GeS2 glass, reaction S-S + CH3OH → S-OCH3 + H-S of one molecule with one S-S bond, one 2.06 Å target bond screened for a low TS, attacked S coordinated by 1 S and 1 Ge, leaving S coordinated by 1 S and 1 Ge at 100° to the bond
functional: r2SCAN+rVV10
remark: barely checked against measurements; a learned potential made the glass; other bonds change too; probably about 0.2 eV too low, to judge by coupled cluster on molecules; the highest of 2 saddles; a higher saddle may lie on the way
transition-state energy (relative to the free gas and the empty glass): 2.25 eV
activation barrier (from the molecule's lowest state beside the bond): 2.91 eV

CC(O)CHC(C)O adsorbate on Al/Cu-terminated η2-CuAl(001) slab (axes b < c < a)
functional: optB88-vdW//rev-vdW-DF2
remark: the same calculation in rev-vdW-DF2 missed its lab check
formation energy (against CH4(g), H2O(g) and H2(g)): 6.48 eV

Si–N scission by HF2⁻(aq) at Si(NH2)2-NH in cyclo-Si(NH2)2NH(SiH2NH)3 (Si3N4 cluster model), extra explicit waters: 3, etchant: 1 M, mechanism: associative
functional: PBE0-D3(BJ)/SMD//B3LYP-D4
remark: this method missed its lab check
Gibbs energy of the product complex relative to the separated reactants (25 °C): -43.9 kJ/mol

one additional C atom incorporated in an amorphous Ru37Ta37N26 matrix, in one cell, at the most stable site, with nearby atoms Ru 2.05, Ru 2.12, Ta 2.13, Ru 2.16, Ta 2.29, Ta 2.29 Å away, without zero-point energy
functional: r²SCAN
remark: not checked against measurements; a learned potential made the glass
solution energy at the most stable site (per atom, from diamond): -0.23 eV

α-Al2O3 (R-3c), rhodium incorporated on the aluminum sublattice, charge -2, spin 1, about C3 symmetry, nucleus: O with 4 Al at 1.84 to 2.00 Å, 4.83 Å from the atom with the most spin, mean of 3 alike
functional: HSE06
principal ¹⁷O hyperfine value (smallest in size): -1.04 MHz
principal ¹⁷O hyperfine value (middle in size): -1.06 MHz
principal ¹⁷O hyperfine value (largest in size): -1.93 MHz
core-polarization part of the isotropic ¹⁷O hyperfine coupling: 0.14 MHz

initially clean GaAs(110) with 1.5 Cl atoms added per nm², recoil ejection of GaCl from the surface, T = 0 K, supercell area 1.35 nm², outward normal recoil of the whole GaCl species, with its Ga atom 1.79 Å deeper than the topmost atom and 3 Ga–As bonds to the surface
functional: RPBE on r2SCAN geometries
remark: not checked against measurements
frozen-atom removal energy (to take neutral GaCl far away with every atom frozen): 2.54 eV

hydroxylated MgO(111) (13.1 bridging OH/nm²), surface O atom (bonded to H and 3 Mg, and to Zn of the adsorbate; donating an H bond to O; 0.2 Å above the adsorbate-free surface's top heavy atom) beside intact adsorbed ZnEt2, adsorbate coverage of 1.09 per nm²
functional: r2SCAN on r2SCAN+rVV10 geometries
Bader charge of O (ground state): -1.44 e
Bader charge of O (with the core hole, counting its charge): -0.90 e

CHCHCHC* → CCHCHC* + H* on Al/Ru-terminated RuAl(110)
functional: RPBE//rev-vdW-DF2
remark: not checked against measurements
reaction energy (each species adsorbed separately): -0.35 eV

a single S adatom on Pd(100)
functional: RPBE
remark: not checked against measurements; the program warned about an electronic state; the slab's magnetism may be an artefact
adsorption energy from the free atom (negative if bound): -5.066 eV

amorphous oxide with a metal composition of In:Ga:Zn = 2:1:3, O atom (neighbours Ga at 1.84 Å (which has 4 O), In at 2.11 Å (5 O), In at 2.17 Å (5 O); 2.37 Å from the defect) at an O vacancy holding one H (charge +1; as H on metal; the missing O was bonded to 1 In, 1 Ga and 2 Zn; nearest metals Zn at 1.8 Å, Zn at 1.9 Å, In at 2.2 Å, Ga at 2.3 Å and Zn at 3.4 Å)
functional: HSE06 ΔSCF on r2SCAN geometries
remark: not checked against measurements; a learned potential made the glass; without the cell's charged background, about 0.2 eV higher per unit of positive charge
core-level O 1s binding-energy shift (relative to its element's mean in the defect-free film): 0.38 eV

α-cristobalite SiO2(101) with 4.9 single silanols per nm², band of the Si-O stretch of OH bonded to Si (mixed with the bend of OH bonded to Si; motion of the slab's own bonds; 7 modes per cell) at the reacting site before the step O-SiMe3* + BCl3 → O-BCl2* + SiMe3Cl (earlier: SiMe3(NMe2) binds at O-H and loses NMe2 as HNMe2), 1.6 nm² cell
functional: r2SCAN+rVV10
remark: such values missed their lab check in r2SCAN+rVV10
harmonic wavenumber (intensity-weighted mean): 919 cm-1
harmonic wavenumber with D in place of H: 904 cm-1

amorphous gallium zinc oxide with an atomic Ga:Zn ratio of 5:1, Ga atom (bonded to 4 O; 3.41 Å from the defect) at an O vacancy holding one H (charge -1; as H on metal; the missing O was bonded to 3 Ga; nearest metals Ga at 1.6 Å, Ga at 2.1 Å, Ga at 2.2 Å, Zn at 3.2 Å and Ga at 3.6 Å)
functional: r²SCAN
remark: such values missed their lab check; a learned potential made the glass; metals trap two of the electrons
quadrupole coupling C_Q of ⁷¹Ga: -21.8 MHz
field-gradient asymmetry η: 0.52

wz-GaN:Sr,Ge with 16.7% Sr and 16.7% Ge as percentages of all cation sites, cell relaxed to zero stress, single Ga32Sr8Ge8N48 SQS, all units switched together via the layered hexagonal phase
functional: HSE06 on r2SCAN+rVV10 geometries
remark: not checked against measurements
switching barrier: 448.4 meV per formula unit

TaN (P-6m2), Ga_i migration
functional: r²SCAN
Bader charge of Ga (at the transition state): -0.08 e
magnetic moment of Ga (at the transition state): 0 μB
relaxation volume (at the transition state): 20.2 Å³
shortest Ga-N distance (at the transition state): 1.73 Å
shortest Ga-Ta distance (at the transition state): 2.22 Å

Al2SSe2 quintuple layer of α-In2Se3 type (Se-Al-Se-Al-S from the top), fixed-cell uniform reversal beginning at 4-fold metal down, 6-fold up, s measured as path length over all atoms, polar form with bottom 4-fold metal
functional: r2SCAN+rVV10
remark: not checked against measurements
height of the middle anion above the metals' mean at s = 2.44 Å: -0.02 Å
height of the middle anion above the metals' mean at s = 2.75 Å: -0.09 Å
height of the middle anion above the metals' mean at s = 3.07 Å: -0.15 Å
height of the middle anion above the metals' mean at s = 3.49 Å: -0.23 Å
height of the middle anion above the metals' mean at s = 3.95 Å: -0.30 Å
height of the middle anion above the metals' mean at s = 4.3 Å: -0.33 Å

acetylacetone (enol) adsorbed on Pt(111), with a quarter layer of O in fcc hollows (2×2), molecular adsorption, coverage 0.94 nm⁻²
functional: r2SCAN+rVV10
remark: a bond of the surface opens
deformation energy of the surface: 2.29 eV
deformation energy of the adsorbate: 4.03 eV
interaction energy of the deformed adsorbate and surface: -7.88 eV
nonlocal dispersion term of the adsorption energy: -0.68 eV